* silver hexaselenohypodiphosphate (R-3): r²SCAN+D4 crystallographic density D_x 5.98 g/cm3, formation energy ΔE_cp relative to the most competing phases 45 meV atom⁻¹
* CsNa2Pb2F7 (I4/mmm): r2SCAN meta-GGA crystallographic density D_x 5.18 g/cm3, formation energy ΔE_cp relative to the most competing phases 64 meV atom⁻¹, E_coh 3.91 eV/atom